Calculated properties

germanium (100) surface in the 2×1 reconstruction with one hydrogen atom at each end of every dimer, etch step (*Ge)2(*GeH)Ge• + SF4(g) → (*Ge)2(*GeH)GeF + SF3(g) (the dangling bond taking F from SF4), in-plane cell area of 1.28 nm² / HSE06-D3(BJ)//r2SCAN+rVV10 with a ωB97M-V cluster correction (remark: not checked against measurements) / E_ads = E(surface + reactant) − E(surface) − E(reactant) -0.19 eV
CH3CHOH on Rh(111) in the presence of preadsorbed EtCp (1.9 ligands/nm²), A = 1.57 nm² / RPBE//rev-vdW-DF2 (remark: the same calculation in rev-vdW-DF2 missed its lab check on clean surfaces) / reaction energy to form it from the gases CH4, H2O and H2 2.37 eV